DFT results

Within GGA-PBEsol, Ba3PtAu2As3 (space group #155) is found to have a bulk modulus of 64 GPa.
Within MACE-MPA-0 (machine-learned potential), W2Cr3Si (space group #38) is found to have a bulk modulus of 229 GPa.
SrAl2S2Se2 (space group Cccm) was studied in GGA-PBEsol, where its bulk modulus equals 37 GPa.
LaPtNiAl (space group R3m) was studied in GGA-PBEsol, where its bulk modulus equals 97 GPa.
Within PET-OMat-S (machine-learned potential), SrSnSe2 (space group #166) is found to have a bulk modulus of 44 GPa.
Within GGA-PBEsol, Sc2S2Se (space group #71) is found to have a bulk modulus of 59 GPa.
Within GGA-PBEsol, Pb2SiGe2 (space group #8) is found to have a bulk modulus of 47 GPa.
Within PET-MAD-S 1.6 (machine-learned potential), NbMoPt4 (space group #47) is found to have a bulk modulus of 225 GPa.
Within GGA-PBEsol, Ca2LaTaSe6 (space group #148) is found to have a bulk modulus of 54 GPa.
Within PET-MAD-S 1.6 (machine-learned potential), CsRb2Cl3 (space group #164) is found to have a bulk modulus of 16 GPa.
Within PET-OMat-S (machine-learned potential), HfZr2Co3Zn3In3 (space group #44) is found to have a bulk modulus of 121 GPa.
Mo2WAl (space group #123) was studied in GGA-PBEsol, where its bulk modulus equals 236 GPa.
SrRhP (space group #187) was studied in HISS, where its bulk modulus equals 95 GPa.
Cu7Ag (space group #225) was studied in GGA-PBEsol, where its bulk modulus equals 159 GPa.
Within PET-OMat-S (machine-learned potential), MgSc2GeO6 (space group #148) is found to have a bulk modulus of 132 GPa.
Within optB88-vdW, Ag2SI4 (space group I4/m) is found to have a bulk modulus of 17 GPa.
LiTiPtTl (space group #216) was studied in PET-OMat-S (machine-learned potential), where its bulk modulus equals 118 GPa.
Within HSE, ZrPt7 (space group #225) is found to have a bulk modulus of 253 GPa.
Ti2ZnAl3 (space group #166) was studied in GGA-PBEsol, where its bulk modulus equals 120 GPa.
Within EAM (force field), PtCu3Ag2 (space group P-3m1) is found to have a bulk modulus of 122 GPa.
YPdP (space group #216) was studied in DFT-LDA, where its bulk modulus equals 128 GPa.
YScV2O8 (space group #119) was studied in r²SCAN, where its bulk modulus equals 151 GPa.
BaMg2AgIn (space group #107) was studied in GGA-PBEsol, where its bulk modulus equals 39 GPa.
Within vdW-DF-cx, SrLaAsS (space group #160) is found to have a bulk modulus of 59 GPa.